r2SCAN predicts that Al7Ir2Mg3 (space group No. 15) has an Ir 5d electron count per atom (filled states) of 8.4, a mean energy of the filled iridium 5d states measured from the Fermi level of -3.58 eV, an Al 3p electron count per atom (filled states) of 2.4 and a mean energy of the filled aluminum 3p states measured from the Fermi level of -3.64 eV.